Calculated properties

binary-encounter-Bethe (BEB) theory on Hartree-Fock orbitals with an ωB97M-V threshold predicts that gaseous SnEt3 (name: triethyltin) (remark: this method missed its lab check) has a maximum total electron-impact ionization cross section of 21.2 Å². binary-encounter-Bethe (BEB) theory on G0W0 levels//ωB97X-D3(BJ) predicts that gaseous AsH2Et (name: ethylarsine) (remark: this method missed its lab check) has a maximum total electron-impact ionization cross section of 11.1 Å². binary-encounter-Bethe (BEB) theory on Hartree-Fock orbitals with an ωB97M-V threshold gives gaseous GeCl3I (name: trichloroiodogermane) (remark: this method missed its lab check) a maximum total electron-impact ionization cross section of 16.5 Å². binary-encounter-Bethe (BEB) theory on G0W0 levels//ωB97X-D3(BJ) gives gaseous InMe2(CH2Ph) (name: (benzyl)dimethylindium) (remark: this method missed its lab check) a maximum total electron-impact ionization cross section of 28.7 Å².